According to PBE0-D3(BJ)//ωB97X-D3(BJ), the gas-phase dissociation BMe2(acac) → BMe(acac) + CH3 (acac: acetylacetonato) (remark: not checked against measurements) has a 0 K bond dissociation energy of 2.16 eV.
According to DFT-r2SCAN, an O atom (bonded to 2 In and 1 Ga; 3.99 Å from the defect) at interstitial H (charge +1; as a hydroxyl; nearest metals In at 2.4 Å, In at 2.4 Å, In at 2.8 Å, In at 2.9 Å and In at 2.9 Å) in amorphous indium gallium oxide with an atomic In:Ga ratio of 3:1 (remark: such values missed their lab check; a learned potential made the glass; the sign means little, as η is near 1) has a C_Q (e²qQ/h) of ¹⁷O of 3.81 MHz and a quadrupole asymmetry parameter η of 0.95.
According to r2SCAN+rVV10//rev-vdW-DF2, SiH2I2* → SiH2I* + I* on Si-terminated tetragonal WSi2(112) with 14.5 preadsorbed Si atoms/nm² (1.24 nm² cell) (remark: the same calculation in rev-vdW-DF2 missed its lab check on clean surfaces' barriers; an adsorbed state may be short-lived; the barrier may be far too high, as the path may not begin at the reactant's lowest pose; the search may have missed a lower arrangement of the layer) has an activation barrier for the back reaction starting from separately adsorbed products of 1.88 eV.
According to LAK on r2SCAN geometries, an O atom (bonded to 1 In, 1 Ga and 1 Zn; 3.58 Å from the defect) at an O vacancy holding one H (charge -1; as H on metal; the missing O was bonded to 1 In, 1 Ga and 2 Zn; nearest metals Zn at 1.6 Å, Zn at 1.8 Å, Ga at 2.2 Å, In at 2.3 Å and Zn at 2.6 Å) in amorphous 1:3:6 indium-gallium-zinc oxide (remark: such values missed their lab check; a learned potential made the glass; it may ionize in a larger cell; metals trap two of the electrons, and in HSE06 such forms are almost never as stable as charge +1) has a C_Q (e²qQ/h) of ¹⁷O of 2.67 MHz.
At the HSE06 ΔSCF on r2SCAN+rVV10 geometries level, an F atom (in C4F5; bonded to C; F-C 1.36 Å; one of 3 alike) of reacted hexafluorobutadiene (split into F (on Hf) and C4F5 (on O)) on hydroxylated monoclinic HfO2(-111), with 2.3 terminal OH, 2.3 bridging OH and 2.3 H2O per nm² (coverage 0.76 per nm²) (remark: not checked against measurements; other products may be lower) shows a core-level F 1s binding-energy shift (relative to F bonded to C in gaseous C4F6, a weighted mean over 6 such atoms) of -2.36 eV.
At the r2SCAN with HSE06 band edges level, Ag on Y's site in YAG (Y3Al5O12) in Ia-3d (with the pure elements as reservoirs) (remark: not checked against measurements) shows a formation energy for E_F in the middle of the band gap of 10.02 eV and a favoured charge state with the Fermi energy at the middle of the band gap of -2 e.
At the DFT-PBEsol level, Er_Si in 4H-CSi (4H polytype, quasi-cubic (k) Si site, charge +1, 2 unpaired electrons) (remark: rough, as its electronic state depends on the k-points; sensitive to a small gap between the defect's levels) shows an on-site spring constant k_min of erbium in the most compliant direction of 14.5 eV/Å², an on-site force constant of Er along the intermediate principal axis of 17.2 eV/Å² and a largest eigenvalue of the on-site force-constant matrix of Er of 19.5 eV/Å².
According to HSE06 on r2SCAN+rVV10 geometries, Y+W co-substituted ZrO2 with the tetragonal P42/nmc structure (cation-site fractions: 12.5% Y, 6.25% W) (stress-free, one quasi-random Zr26Y4W2O64 cell) (remark: not checked against measurements; the tetragonal cell is distorted, and is tetragonal only on average) has an E_HOMO − E_HOMO(polar Pca2_1 phase), anion-aligned of -0.14 eV and a conduction-band-minimum shift from the polar Pca21 phase's value, anion-aligned of 0.49 eV.
According to TASK, a V_O + NH complex near the a-SiO2/a-InGaZnO4 interface (0.3 Å into the amorphous SiO2 from interface 1) (remark: one site in one model; shallow levels aren't counted; the passivant doesn't stay bonded at the defect; includes a wider rearrangement of the stack; a more oxidized form may be more stable) has a lowest-formation-energy charge state with the Fermi level at the valence band edge of amorphous InGaZnO4 of 6 e and a q(E_F = E_CBM), a-InGaZnO4 of 0.00 e.
At the r2SCAN with a full core hole level, an O atom (neighbours In at 1.97 Å (which has 5 O), In at 2.10 Å (6 O), In at 2.20 Å (5 O)) in amorphous 10:1:1 indium-gallium-zinc oxide (defect-free, quenched sample 5, 1 eV broadening, energy scale calibrated to ZnO's measured peak) (remark: not checked against measurements; a learned potential made the glass) shows an oxygen K-edge photoabsorption cross section at peak 1 of 3 of 0.77 Mb, an O K-edge XAS peak cross-section (peak 2 of 3) of 0.72 Mb and a maximum cross-section of the 3rd of 3 peaks in the O K-edge absorption spectrum of 0.57 Mb.
At the DFT-r2SCAN level, an O atom (bonded to 1 In and 3 Zn; 3.73 Å from the defect) at interstitial H (charge +1; as a hydroxyl; nearest metals Ga at 2.2 Å, Zn at 2.4 Å, Zn at 2.4 Å, Zn at 2.5 Å and In at 2.7 Å) in a-InGaZnO4 model prepared by cooling at 3 K/ps (remark: not checked against measurements; a learned potential made the glass; without the cell's charged background, about 0.2 eV higher per unit of positive charge; with the core hole its sign may differ) shows an O 1s binding energy shift without final-state effects, relative to the O average in the defect-free film of 0.11 eV and an O 1s BE shift (initial state only, same atom, defective minus pristine) of 0.45 eV.
At the rev-vdW-DF2 level, SiH4 adsorbed on Si-terminated CoSi2(111) precovered with 1.3 iPr-amd per nm² (1.49 nm² cell, iPr-amd: N,N'-diisopropylacetamidinate) shows a q_ads (Bader) of 0.00 e, a ΔWF on adsorption of 0.06 eV and a largest harmonic frequency of the adsorbed species of 2182 cm⁻¹.